Calculated properties

Formula	Space group	Case	measured	Method	Remark	Result
CsLiHgS$_2$	Cmme	$\mathrm{V_{Cs}}$ defect	-	r2SCAN+rVV10 with HSE06 band edges	further charges may be stable	emission width at 300 K (electron capture at charge 0) 0.54 eV
ordered Sn$_{0.5}$Ge$_{0.5}$O$_2$	I4$_1$md	$\mathrm{Al_{Sn}}$ defect	-	DD-RSH-CAM	further charges may be stable	transition level above valence band (0/-1) 1.79 eV; transition level below conduction band (0/-1) 2.57 eV
AlN (aluminium nitride)	-	$\mathrm{Si_{Al}}$-$\mathrm{Hf_{Al}}$	-	PBE0	the host may rearrange around Hf_Al–Si_Al(-2)	transition level above valence band (-1/-2) 5.80 eV
SrPt$_2$S$_4$(010) slab	P2$_1$/m	terminated by half a plane of PtS$_2$, with SrPtS$_2$ beneath, from the bulk band edges	-	DFT (r2SCAN)	-	ionization potential 5.9 eV
Y$_2$Mo$_4$O$_{15}$	P2$_1$/c	$\mathrm{O_{i}}$ defect	-	r2SCAN with HSE06 band edges	-	unpaired electrons (charge +2) 2; unpaired electrons (charge 0) 0.00; unpaired electrons (charge -1) 1; unpaired electrons (charge -2) 0.00
3C-carborundum	-	$\mathrm{P_{Si}}$-$\mathrm{B_{C}}$	-	DFT (r2SCAN)	-	transition level above valence band (+1/0) -0.03 eV
Ca$_4$NiO$_6$(11$\bar{2}$0) slab	R$\bar{3}$c	terminated by 2 Ca, with 2 O beneath, from the bulk band edges	-	r2SCAN+U	-	ionization potential 4.5 eV
MgGeN$_2$ (magnesium germanium nitride)	Cm	$\mathrm{H_{i}}$ defect	-	DD-RSH-CAM	-	transition level above valence band (+1/-1) 3.01 eV; transition level below conduction band (+1/-1) 0.38 eV
Mg3Ru2	P4132	(111) surface, ending in 3 Ru over Ru	-	DFT (r2SCAN)	-	work function 4.1 eV
C$_{12}$H$_8$Ag$_2$N$_4$(100) slab	C2/c	terminated by half a plane of Ag, with N beneath, from the bulk band edges	-	r2SCAN+rVV10	-	ionization potential 5.8 eV
baddeleyite-type titanium(IV) oxide(010) slab	P2$_1$/c	terminated by half a plane of O, with O beneath, from the bulk band edges	TiO2 (phase not stated): ionisation energy = 7.3 eV	hybrid DFT (HSE06)	-	ionization potential 8.8 eV
SrGaAlS4	P4/nbm	Al on Ga's site, in the growth that favours it most	-	r2SCAN with HSE06 band edges	-	formation energy with Fermi level at valence band top (charge +1) -0.13 eV; formation energy with Fermi level at valence band top (charge 0) -0.06 eV